First-principles data

Q: What does DFT (PBE) give for PrNiSi2 (Cmcm)?
A: The bulk modulus is 114 GPa.

Task: estimate the r2SCAN meta-GGA result for the magnesium tin fluoride MgSn2F6 (P2_1/c).
Answer: bulk modulus 12 GPa

Task: estimate the r2SCAN meta-GGA result for the Ca-Ni-Ir compound CaNiIr4 (P-6m2).
Answer: bulk modulus 214 GPa

Task: estimate the r2SCAN meta-GGA result for WFeSi (Cmcm).
Answer: bulk modulus 269 GPa

Task: estimate the r²SCAN+U result for MnO2 (P63/m).
Answer: bulk modulus 156 GPa
In the lab, MnO2 (pyrolusite, P42/mnm) shows a bulk modulus of 260 GPa (isothermal).

Q: What does r2SCAN meta-GGA give for the cesium sodium vanadium oxide CsNaV2O6 (P-1)?
A: The bulk modulus is 26 GPa.

Task: estimate the r2SCAN meta-GGA result for Ta2GaC MAX phase (P6_3/mmc).
Answer: bulk modulus 211 GPa

Task: estimate the r²SCAN+rVV10 result for the thallium tungsten fluoride TlWF6 (R-3).
Answer: bulk modulus 26 GPa

Task: estimate the DFT (PBE) result for the praseodymium iron boride Pr5Fe2B6 (R-3m).
Answer: bulk modulus 80 GPa

Task: estimate the r2SCAN meta-GGA result for the titanium beryllium carbide Ti3BeC (Pm-3m).
Answer: bulk modulus 160 GPa

Task: estimate the r2SCAN meta-GGA result for the cesium magnesium tin oxide Cs2MgSn3O8 (R-3m).
Answer: bulk modulus 70 GPa

Task: estimate the r2SCAN meta-GGA result for Gd2B3 (Cmcm).
Answer: bulk modulus 87 GPa